[r2SCAN on HSE06 geometries] sinoite (Si2N2O), defect pair of a vacancy on the N sublattice and a substitutional Al impurity at the Si site, charge +1, spin 1/2, about C1 symmetry, nucleus: N with 3 Si at 1.69 to 1.74 Å, 1.69 Å from the atom with the most spin (remark: this charge is never the stable one; not fully relaxed): ¹⁴N NQCC = -2.15 MHz, integrated spin magnetization in the atom's Voronoi volume = 0.053 electrons
[r2SCAN on HSE06 geometries] β-Si3N4, defect pair of an O interstitial defect and a substitutional Al impurity at the Si site, charge +1, spin 1, about C1 symmetry, nucleus: N with 2 Si at 1.73 to 1.75 Å and 1 Al at 1.83 Å, 3.0 Å from the atom with the most spin (remark: the sign means little, as η is near 1): ¹⁴N NQCC = 1.47 MHz
[r2SCAN on HSE06 geometries] wurtzite AlN [P63mc, hexagonal], defect pair of a H interstitial defect and a vacancy on the Al sublattice, charge -1, spin 1/2, about Cs symmetry, nucleus: N with 3 Al at 1.87 Å, with the most spin: ¹⁴N NQCC = 4.69 MHz, integrated spin magnetization in the atom's Voronoi volume = 0.699 electrons
[r2SCAN on HSE06 geometries] wurtzite GaN [P63mc], interstitial Ni, charge +2, spin 1, about C3v symmetry, nucleus: N with 4 Ga at 1.99 to 2.01 Å and 1 Ni at 2.32 Å, 2.32 Å from the atom with the most spin, mean of 3 alike: ¹⁴N NQCC = -0.81 MHz, integrated spin magnetization in the atom's Voronoi volume = 0.078 electrons